rev-vdW-DF2 run on CaNb6Sn6 [P6/mmm] finished: DOS near E_F (about ±0.4 eV) = 0.527 states/eV per atom
hybrid DFT (HSE06) run on tetragonal Sn₃AgRh₄Sr₂ [P-4m2], neutral argon in an interstitial position (Arᵢ), 30 atoms per supercell finished: DOS near E_F (about ±0.4 eV) = 0.346 states/eV per atom
MN15-L run on hexagonal Pt₂Si₃ [P6₃/mmc] finished: DOS near E_F (about ±0.4 eV) = 0.232 states/eV per atom
SG4 run on cubic Ir₃V [Pm-3m], iridium-site copper (Cu_Ir), substitution level 1/24 finished: DOS near E_F (about ±0.4 eV) = 0.717 states/eV per atom
hybrid DFT (HSE06) run on tetragonal ZnAu₄PdMg₂ [P4/mmm], gold-site gallium (Ga_Au), substitution level 1/16 (remark: doubtful) finished: DOS near E_F (about ±0.4 eV) = 0.238 states/eV per atom
WC+SOC run on ZrGa2 [Cmmm], Hf substituting for Zr, 25% Hf (remark: doubtful: the k-mesh, or the interpolation on it, may be too coarse) finished: DOS near E_F (about ±0.4 eV) = 0.352 states/eV per atom
MVS run on monoclinic GaAlSr₂P₄O₁₆ [C2/m] finished: DOS near E_F (about ±0.4 eV) = 0.621 states/eV per atom
AM05 run on monoclinic In₃MnZr [P2/m] (remark: not the ground state) finished: DOS near E_F (about ±0.4 eV) = 0.614 states/eV per atom, spin polarization near the Fermi level = -13.51 %, highest spin magnetic moment among all atomic sites = 3.680 Bohr magnetons
DFT-LDA run on beta′-Mg₉Si₅, silicon-site lithium (Li_Si) (site 2 of 3), substitution level 1/10 finished: DOS near E_F (about ±0.4 eV) = 0.246 states/eV per atom
hybrid DFT (HSE06) run on hexagonal AlTaTi₆C₄ [P-6m2], neutral vacant titanium site (Va_Ti) (site 2 of 3), 48 atoms per supercell finished: DOS near E_F (about ±0.4 eV) = 0.321 states/eV per atom
hybrid DFT (HSE06) run on orthorhombic MoW₂Ta₃ [Cmmm] finished: DOS near E_F (about ±0.4 eV) = 0.663 states/eV per atom
rev-vdW-DF2 run on Nb4Pd5 [I4/mmm], neutral Pd vacancy (next to 6 Nb and 6 Pd), 27-atom cell finished: DOS near E_F (about ±0.4 eV) = 0.847 states/eV per atom
DFT-LDA run on trigonal MoNb₂Se₂Te₄ [P3m1], selenium-site chlorine (Cl_Se) (site 1 of 2), substitution level 1/8 (remark: doubtful: the cells may differ in a second way, such as a distortion that only some of them made, so their differences needn't come from the stated change) finished: DOS near E_F (about ±0.4 eV) = 0.740 states/eV per atom
hybrid DFT (HSE06) run on trigonal ZrHfCS [P-3m1], neutral carbon self-interstitial (Cᵢ), 32 atoms per supercell finished: DOS near E_F (about ±0.4 eV) = 0.203 states/eV per atom
AM05 run on orthorhombic CuCr₂Ti₂Te₈ [Imm2] finished: DOS near E_F (about ±0.4 eV) = 0.466 states/eV per atom, spin polarization near the Fermi level = 28.26 %, highest spin magnetic moment among all atomic sites = 3.000 Bohr magnetons
DFT (r2SCAN) run on cubic NiCr₃ [Pm-3n], nickel-site gold (Au_Ni), substitution level 1/8 finished: DOS near E_F (about ±0.4 eV) = 1.297 states/eV per atom